We ran r2SCAN meta-GGA on MoZrGe [Pnma] and found that its interband ε2 (3 eV) is 20 and its interband ε2 (5 eV) is 9.9.